Simulation summary

| crystal | system | method | remark | on-site IFC of H (softest axis) [eV/Å²] | H self-force constant in the principal direction of intermediate stiffness [eV/Å²] | on-site spring constant k_max of hydrogen in the direction of greatest stiffness [eV/Å²] |
|---|---|---|---|---|---|---|
| zinc-blende indium arsenide | hydrogen substituting for arsenic, neutral, H relaxed off-center, resembling a vacancy-interstitial pair | HSE06 | from a small supercell, whose images affect the defect strongly | 1.2 | 1.5 | 2.8 |